DFT results

Calculations on NpSbTe (#129) with DFT-r2SCAN (remark: the magnetic order is undecided) yield a largest atomic moment of 3.83 μB, a magnetisation of 0.00 T, a size of the spin polarisation at Fermi level of 0.0 % and a lead of parallel spins over the best other order of -3 meV per magnetic atom. With DFT-HSE06, we obtain for ZnBe2N2 (R-3m) a net magnetic moment of 0.00 μB per atom. Calculations on CsBi2F7 (P21) (no spin) with DFT-r2SCAN yield a calculated least direct gap of 4.32 eV. Calculations on the (112) face of ordered Cu3Ga0.5Al0.5 (#123) with RPBE yield an adsorption energy of H by RPBE of -0.13 eV, an adsorption energy of CH3 by RPBE of 1.11 eV and an adsorption energy of H less that of CH3 by RPBE of -1.24 eV.